DFT results

When the reaction C6H13S* → C6H13* + S* at a full inhibitor layer of hexanethiol (bound by HexSH → C6H13S* + ½ H2; 5.9 per nm²) on bare Mo(110) (1.54 nm² cell) is calculated with RPBE//r2SCAN+rVV10 (remark: r2SCAN+rVV10 missed its lab check on layers' densities and losses), the activation barrier is 0.96 eV.
When MoF6 adsorbed on bare amorphous HfO2 substrate (1.19 nm² cell, gas at 10 Pa) is calculated with transition-state theory on optB88-vdW//r2SCAN+rVV10 (remark: not checked against measurements; a lower, reacted state exists; includes a rearrangement of the surface; one patch of a glass that a learned potential made), the log10 of the equilibrium fractional coverage by the intact molecule, ignoring reactions (250 °C) is 0.0.